BiLaI6, V_Bi^{×} in a sheet, 32-atom supercell by PBE => thickness between the outermost atoms 3.853 Å, avg. 1NN radial relaxation around the defect (+ outward, − inward) -0.325 Å, largest atomic shift in the host crystal 0.504 Å
AlGa5Se3S3, neutral Ga vacancy (next to 1 Al, 2 S and 1 Se) in a sheet, 36-atom cell by PBEsol => thickness between the outermost atoms 3.698 Å, avg. 1NN radial relaxation around the defect (+ outward, − inward) -0.413 Å, largest atomic shift in the host crystal 1.016 Å
Sr2NF, (11-20) film, about 8 Å thick ({110} on the underlying cubic axes), with H for the outermost F by PBE => thickness between the outermost atoms 5.615 Å, shortest interatomic distance between a substituted site and the remainder of the film 2.498 Å
MoWTaS6, V_S^{×} (next to 1 Mo and 2 Ta) in a sheet, 27-atom supercell by PBEsol => thickness between the outermost atoms 3.197 Å, avg. 1NN radial relaxation around the defect (+ outward, − inward) -0.017 Å, largest atomic shift in the host crystal 0.083 Å
Te, (0001) film, about 14 Å thick by PBEsol (remark: doubtful) => thickness between the outermost atoms 11.32 Å
Sn2TaS5Se, Sn_S^{×} (site 3 of 3) in a sheet, 36-atom supercell by PBEsol => thickness between the outermost atoms 4.066 Å, avg. 1NN radial relaxation around the defect (+ outward, − inward) 0.662 Å, largest atomic shift in the host crystal 1.149 Å
CaHBr (space group P4/nmm), sheet, 1 layer by PBE+D3(BJ) => thickness between the outermost atoms 5.324 Å, a 3.785 Å
H2MnO2, neutral O vacancy in a sheet, 35-atom cell by PBEsol (remark: not the ground state) => thickness between the outermost atoms 4.097 Å, avg. 1NN radial relaxation around the defect (+ outward, − inward) -1.206 Å, largest atomic shift in the host crystal 1.206 Å
TaAsBr, neutral Ta vacancy in a sheet, 36-atom cell by PBE => thickness between the outermost atoms 3.520 Å, avg. 1NN radial relaxation around the defect (+ outward, − inward) -0.001 Å, largest atomic shift in the host crystal 0.160 Å
Sb2Se2Te, As_Te in a sheet, 25% As doping by PBE => thickness between the outermost atoms 7.239 Å, mean dopant-site bond length (CN = 6) 3.044 Å, relative variation of the area per atom -1.364 %
ZrS2, S_Zr^{×} in a sheet, 36-atom supercell by LDA => thickness between the outermost atoms 2.931 Å, avg. 1NN radial relaxation around the defect (+ outward, − inward) -0.097 Å, largest atomic shift in the host crystal 0.189 Å
GeBiSbTe4, V_Sb^{×} in a sheet, 28-atom supercell by PBEsol => thickness between the outermost atoms 10.90 Å, avg. 1NN radial relaxation around the defect (+ outward, − inward) -0.109 Å, largest atomic shift in the host crystal 0.443 Å